DFT results

Formula & Space group & Method & Remark & Result \\
\hline
trigonal CaAlGeH & P3m1, no. 156 & GGA-PBEsol & doubtful: the gap is so narrow that the bands may be inverted & conduction-band effective mass 0.23 mₑ \\
AgZrZn2 & P4/mmm & HSE06 & - & enthalpy of formation -0.2 eV/atom \\
cubic HfAuAl & F-43m, no. 216 & GGA-PBEsol & - & calculated E_gap 0.6 eV \\
cubic Zr3TiN & Pm-3m, no. 221 & SevenNet-l3i5 (machine-learned potential) & - & enthalpy of formation -0.7 eV/atom \\